r²SCAN on HSE06 geometries run on monoclinic ZrO2 (P21/c), Sc on Zr's site next to interstitial H, charge +1, spin 1/2, about C1 symmetry, nucleus: Sc with 7 O at 2.11 to 2.27 Å and 1 H at 2.28 Å, part of the defect, 2.27 Å from the atom with the most spin (remark: not checked against measurements; a lower, rearranged state exists) finished: ⁴⁵Sc quadrupolar coupling constant C_Q = 9.58 MHz